Calculated properties

revTPSS run on Rh4SrBaGe2As2 (Amm2) (remark: doubtful: it includes the strain energy of another functional's geometry) finished: alloy formation enthalpy from the I4mm parent compounds BaRh2GeAs and SrRh2GeAs = 11.84 meV atom⁻¹